Simulation summary

Compound & Space group & System & Method & Remark & Result \\
\hline
Co atom inserted into amorphous MgSiO$_{3}$ & - & defect charge -1, E$_{F}$ at mid-gap, mean over cells (lowest-energy site in each) & DD-PBE0 on r²SCAN geometries & not checked against measurements; a learned potential made the glass; the glass settled further in some cells & E$_{sol}$ vs. isolated Co atom 1.32 eV \\
WN & Pm-3m & interstitial Y & RPBE on r²SCAN geometries & not checked against measurements & dissolution energy of Y, referenced to bulk Y 0.69 eV \\
NbSi2 & P6222 & La on Si's site & optB86b-vdW on r²SCAN geometries & not checked against measurements & solution energy of La relative to bulk La and bulk Si 4.06 eV \\
single Sc impurity in hydrogenated a-SiC with 42% H & - & defect charge +3, E$_{F}$ at mid-gap, mean over cells (lowest-energy site in each) & r²SCAN+rVV10 on r²SCAN geometries & not checked against measurements; the glass is a bond-switching model; charge or spin leaves the guest in some cells; the glass settled further in some cells & E$_{sol}$ (ref. bulk Sc) 4.10 eV; E$_{sol}$ vs. isolated Sc atom -0.10 eV \\
MoN & Pnma & Be on Mo's site & PBEsol on r²SCAN geometries & not checked against measurements; the perfect host can distort, which makes this less sure & solution energy of Be relative to bulk Be and bulk Mo 0.49 eV \\
Hf & P6$_{3}$/mmc & substitutional Rh dopant & RPBE on r²SCAN geometries & not checked against measurements & dissolution energy of Rh, referenced to bulk Rh -0.52 eV \\
Ti5Si3 & P63/mcm & N trapped at a vacancy of Si, N next to 4 Ti, including the vacancy's formation, N taken from N2 gas, removed Si referred to the pure element & r²SCAN+rVV10 on rescaled r²SCAN geometries & not checked against measurements; a site further from the vacancy may bind it more & solution energy without ZPE correction 1.04 eV; ZPE-corrected solution energy (ZPE from r2SCAN) 1.02 eV \\
TiAl$_{3}$ & I4/mmm & Al-site Be, energetically preferred site among the inequivalent ones & PBEsol on r²SCAN geometries & not checked against measurements & solution energy of Be relative to bulk Be and bulk Al 0.95 eV \\